Simulation summary

Substitutional zinc on the aluminum site adjacent to substitutional carbon on the aluminum site in corundum (Al₂O₃) (charge -1, spin 1/2, about C1 symmetry, nucleus: Zn with 6 O at 1.92 to 2.20 Å, part of the defect, 2.84 Å from the atom with the most spin) was studied in HSE06 (remark: the isotropic part lacks core polarization), where its isotropic ⁶⁷Zn hyperfine coupling a equals 1.41 MHz and its axial ⁶⁷Zn hyperfine coupling b (A∥ = a + 2b) equals 0.29 MHz.
Within DD-PBE0 on HSE06 geometries, a zinc-site vacancy adjacent to substitutional lithium on the zinc site in zincite (ZnO) (charge -1, spin 1, about C1 symmetry, nucleus: Zn with 4 O at 1.94 to 2.00 Å, 5.33 Å from the atom with the most spin) (remark: the isotropic part lacks core polarization) is found to have an isotropic ⁶⁷Zn hyperfine coupling a of -9.08 MHz and an axial ⁶⁷Zn hyperfine coupling b (A∥ = a + 2b) of -0.86 MHz.